Computed values

Calculations on tetragonal YGaAl2N4 (space group P-42m) (cell parameters taken from InGaAl2N4) with PBEsol yield a conduction-band effective mass of 0.25 m_0. With HSE06@PBE, we obtain for a sheet of GaTe an E<sub>vac</sub> − E<sub>VBM</sub> of 5.7 eV. With PET-OMat-S (machine-learned potential), we obtain for monoclinic ordered Sc<sub>0.5</sub>Ga<sub>0.25</sub>Al<sub>0.25</sub>N (space group Cm) a volume per atom of 10 A^3/atom. With LAK, we obtain for laffittite (AgHgAsS<sub>3</sub>) (-4.5% biaxial strain in (001), no Poisson relaxation) a conduction-band effective mass of 0.79 m_0.